compound  space group  case  functional  remark  effective mass of electrons [m_e]
MgAlInHfO6  R3, No. 146  -  r2SCAN+rVV10  -  0.41
NaLaHf2O6  P4/mmm, No. 123  -  SCAN  doubtful  0.62
WMoAs2Br2  P3m1, No. 156  biaxially strained by +2% in the (0001) plane  r2SCAN+rVV10  -  0.59
WCl6  R-3  +6.75% shear strain between [1-100] and [11-20]  mTASK  doubtful  1.86
CsMg2I5  C2, No. 5  -  GAM  -  0.33
C9H11ClN2O  P-1, No. 2  under 1 GPa pressure  HSE06+D3  doubtful  4.63
Rb2CsNbO4  I-42m, No. 121  [001]–[100] shear strain: +1.5%  r2SCAN meta-GGA  -  0.53
BaSrLaBiO6  Cm, No. 8  same cell size and shape as BaSrLaTaO6  mBJ  -  0.57
InAlSe2  I-42d, No. 122  -  WC  -  0.35
GeSi7  Cm  -0.8% biaxial strain in the (010) plane  DFT (PBEsol)  -  0.26
Ba2LaTaO6  C2/m  +0.5% uniaxial strain along [100]  r2SCAN meta-GGA  doubtful  0.76
Si2HCl5  P21/c  -  HLE16  doubtful  8.56
CaGaAlSe3Te  P1, No. 1  -  r2SCAN meta-GGA  doubtful  0.35
CsIBr6  R-3, No. 148  -  DFT (PBEsol)  doubtful  0.70
LiLuNiGe  F-43m, No. 216  -  r2SCAN meta-GGA  -  0.52
W3S2Se4  P3m1, No. 156  uniaxial [11-20] strain of +1.5%  rev-vdW-DF2  -  0.43
LiFeBr2I2  C2, No. 5  -  HISS  doubtful  4.41
Sn2PtS6  C2/m  -  GLLB-SC  doubtful  0.50
Ga2InB3N6  P-62m, No. 189  -  SCAN  doubtful: the result may owe much to the strain of another method's geometry  0.31
CaC2  I4/mmm  -3.6% biaxial strain in the (110) plane  GLLB-SC  doubtful  0.44
C10H4F2O2S  Pnma, No. 62  -  HSE06+D3  -  2.61
C2H7N3O2  P-1, No. 2  under 3 GPa pressure  r2SCAN+D3(BJ)  -  2.84
Pb3O4  Pbam, No. 55  uniaxial [100] strain of +0.5%  HSE06 hybrid DFT  -  0.47
YTaN2O  P4mm, No. 99  -  HSE06 hybrid DFT  -  0.29